Calculated properties

Task: estimate the rev-vdW-DF2 result for a 4-layer stack of InSe in AbbA BccB CaaC AbbA stacking (sites lettered from the bottom, anions in capitals) (remark: not checked against measurements).
Answer: unit-cell parameter frozen at the single-layer value 4.035 Å, interlayer binding energy per interface 15.87 meV/Å², dipole potential step (upper vacuum relative to lower vacuum) -20.2 mV and P_2D (out of plane, positive upward) -0.179 pC/m

Task: estimate the optB86b-vdW result for a 5-layer stack of WSe2 in AbA CaC AcA CaC AcA stacking (stacking order: bottom → top, anions: uppercase) (remark: not checked against measurements).
Answer: unit-cell parameter frozen at the single-layer value 3.297 Å, interlayer binding energy per interface 25.28 meV/Å², dipole potential step (upper vacuum relative to lower vacuum) 50.6 mV and P_2D (out of plane, positive upward) 0.448 pC/m